Calculations on RuO2 adsorbed on Ru(0001) precovered with 7.9 CO per nm² (1.02 nm² cell) with rev-vdW-DF2 yield a minimum Ru(ads)-Ru(surf) bond distance of 2.37 Å, a minimum adsorbate–surface O–Ru distance of 2.00 Å and a longest Ru-O bond length in the adsorbate of 1.85 Å.